Calculated properties

optB88-vdW//r2SCAN+rVV10 predicts that the reaction [C4H10O3P]* + Ru(PhEt)(Et-chd) → [C4H10O3P]Ru(PhEt)* + Et-chd (Ru(PhEt)(Et-chd) = (1-ethyl-1,4-cyclohexadiene)(ethylbenzene)ruthenium) at a full inhibitor layer of butylphosphonic acid (bound by BuPO3H2 + OH* → PC4H10O3* + H2O; 3.4 per nm²), less one molecule per cell, on amorphous SiO2 with 4.1 OH per nm² (1.45 nm² cell) (remark: not checked against measurements; a spectator ligand has slipped on or left its metal; one patch of a glass that a learned potential made; the separated products may be too high; the slab has a lower form) has a ΔEr for non-interacting reactants going to non-interacting products of 2.03 eV.

optB88-vdW//r2SCAN+rVV10 predicts that the reaction MoCl5 → MoCl4* + Cl* at a full inhibitor layer of acetic acid (bound by AcOH → C2H3O2* + ½ H2; 7.4 per nm²), less one molecule per cell, on bare W(110) (1.48 nm² cell) (remark: not checked against measurements; a product has no bond to the surface, and might desorb; the inhibitors move aside, over an unknown barrier) has an energy of the adsorbed products relative to the separated reactants of -1.54 eV.

rev-vdW-DF2//r2SCAN+rVV10 gives the reaction [C4H9S]* + HfCp(NMe2)3 → NMe2* + [C4H9S]Hf(C5H5)(NMe2)2 (HfCp(NMe2)3 = (cyclopentadienyl)tris(dimethylamido)hafnium) at a full inhibitor layer of butanethiol (bound by BuSH + OH* → C4H9S* + H2O; 3.3 per nm²) on amorphous HfO2 with 6.7 OH/nm² (1.19 nm² cell) (remark: not checked against measurements; one patch of a glass that a learned potential made) an energy of the adsorbed products relative to the separated reactants of -0.21 eV and a ΔEr for non-interacting reactants going to non-interacting products of 0.07 eV.

optB88-vdW//r2SCAN+rVV10 predicts that the reaction Si(nBu)(OH)3 → C4H11O3Si* + H* (by O-H scission; Si(nBu)(OH)3 = butyltrihydroxysilane) on clean Ru(0001) surface (1.01 nm² cell) (remark: not checked against measurements) has an E(adsorbed products) − E(separated reactants), with the surface annealed of -2.16 eV.

r2SCAN+rVV10//rev-vdW-DF2 gives the elementary step CH3N(CH2)CH2* + * → CH3N(CH)CH2* + H* on RuAl(100) with Al termination (remark: not checked against measurements) a reaction energy relative to isolated adsorbed species, without coadsorbate interactions of 0.69 eV.

RPBE//rev-vdW-DF2 gives the reaction MoO2(C2H5)Cl* + H* → MoO2Cl* + C2H6* on the Mo(110) surface (remark: this method puts whole depositions too far uphill) a reaction energy relative to isolated adsorbed species, without coadsorbate interactions of -0.09 eV.

RPBE//rev-vdW-DF2 gives the formation of IrF5* and AlF* from IrF6* and Al* on the Al/Ir-terminated IrAl (110) facet (remark: this method puts whole depositions too far uphill; the surface itself rearranges) a reaction energy relative to isolated adsorbed species, without coadsorbate interactions of -4.06 eV.

r2SCAN+rVV10//rev-vdW-DF2 gives CH2_ad → CH_ad + H_ad on δ-Ni2Si (100) (Ni-terminated, axes b < a < c) (remark: not checked against measurements) a reaction energy relative to isolated adsorbed species, without coadsorbate interactions of 0.25 eV.